Co3Ni2Si10 in R-3m, no. 166 / PET-OMat-S (machine-learned potential) / modulus of rigidity (Hill average) 55.17 GPa / Young's modulus E in the Hill approximation 148.2 GPa / C11 239.1 GPa / C12 120.9 GPa / C13 112.6 GPa / C33 243.7 GPa
Si / MACE-MPA-0 (machine-learned potential) / modulus of rigidity (Hill average) 49.18 GPa / Young's modulus E in the Hill approximation 124.0 GPa / C11 127.3 GPa / C12 65.86 GPa / C44 67.40 GPa / Voigt-Reuss-Hill Poisson ratio ν_VRH 0.261; vs measured: shear modulus 68.9 GPa, Young's modulus 162 GPa, C11 167.4 GPa (diamond structure, elastic wave velocity), C12 64 GPa (cubic, single crystal, 298 K), C44 79.59 GPa (diamond cubic, single crystal), Poisson's ratio 0.22 (298 K)
Fe3CoMn3 in Cm / PET-OMat-S (machine-learned potential) / modulus of rigidity (Hill average) 87.52 GPa / Young's modulus E in the Hill approximation 202.9 GPa / Voigt-Reuss-Hill Poisson ratio ν_VRH 0.159 / polycrystalline P-wave velocity 5.079 km s⁻¹ / transverse elastic wave velocity in the polycrystal 3.233 km s⁻¹ / ΘD (elastic) 474.6 K
layered hexagonal ScN / PBE / modulus of rigidity (Hill average) 69.79 GPa / Young's modulus E in the Hill approximation 182.9 GPa / transverse elastic wave velocity in the polycrystal 4.401 km s⁻¹ / ΘD (elastic) 614.1 K; vs measured: ScN (Fm-3m): Debye temperature 721 K
Pb2GeSiO8 in C2/m, no. 12 / SevenNet-l3i5 (machine-learned potential) / modulus of rigidity (Hill average) 76.40 GPa / Young's modulus E in the Hill approximation 195.4 GPa / Voigt-Reuss-Hill Poisson ratio ν_VRH 0.279 / polycrystalline P-wave velocity 5.706 km s⁻¹ / transverse elastic wave velocity in the polycrystal 3.159 km s⁻¹ / ΘD (elastic) 462.5 K
Ti2GeO6 in C2, no. 5 / MACE-MPA-0 (machine-learned potential) / modulus of rigidity (Hill average) 17.04 GPa / Young's modulus E in the Hill approximation 39.52 GPa / Voigt-Reuss-Hill Poisson ratio ν_VRH 0.160 / polycrystalline P-wave velocity 3.960 km s⁻¹ / transverse elastic wave velocity in the polycrystal 2.520 km s⁻¹ / ΘD (elastic) 313.7 K
YSc2GaN4 in P1 / PET-OMat-S (machine-learned potential) / modulus of rigidity (Hill average) 98.61 GPa / Young's modulus E in the Hill approximation 240.0 GPa / Voigt-Reuss-Hill Poisson ratio ν_VRH 0.217 / polycrystalline P-wave velocity 7.279 km s⁻¹ / transverse elastic wave velocity in the polycrystal 4.376 km s⁻¹ / ΘD (elastic) 624.6 K
HfGe2SiO8 in Cmm2, no. 35 / PET-MAD-S 1.6 (machine-learned potential) / modulus of rigidity (Hill average) 145.6 GPa / Young's modulus E in the Hill approximation 364.9 GPa